First-principles data

With DFT (r2SCAN), we obtain for LaPt2Zn3 (P6/mmm) a shear modulus of 45.4 GPa, an E-modulus of 121 GPa, a Poisson's coefficient ν of 0.34, a density of 11.1 g/cc, a B of 122 GPa and an elastic anisotropy index Aᵁ of 0.06. Calculations on PtCu4Si (C2/m) with DFT (r2SCAN) yield a shear modulus of 44.3 GPa, an E-modulus of 123 GPa, a Poisson's coefficient ν of 0.39, a density of 10.7 g/cc, a B of 183 GPa and an elastic anisotropy index Aᵁ of 6.6. With DFT (r2SCAN), we obtain for Ca2NiRhN2 (Pmmm) a shear modulus of 57.0 GPa, an E-modulus of 147 GPa, a Poisson's coefficient ν of 0.29, a density of 4.83 g/cc, a B of 105 GPa and an elastic anisotropy index Aᵁ of 1.9. Calculations on V3IrPt2 (No. 74) with DFT (r2SCAN) yield a shear modulus of 145 GPa, an E-modulus of 361 GPa, a Poisson's coefficient ν of 0.25, a density of 14.5 g/cc, a B of 237 GPa and an elastic anisotropy index Aᵁ of 0.86.